{"formula": "unsupported 6-cation-layer HfO2 (010) slab cleaved from the monoclinic P21/c phase", "case": "NH-for-O exchange at a coverage of 1 per 26 Å² on each surface", "xc": "r²SCAN+rVV10", "remark": "not checked against measurements", "distance between cation planes 1 and 2, counting inward from the surface (average of top and bottom faces) [Å]": 2.367, "distance between cation planes 2 and 3, counting inward from the surface (average of top and bottom faces) [Å]": 2.638, "distance between cation planes 3 and 4, counting inward from the surface (average of top and bottom faces) [Å]": 2.573}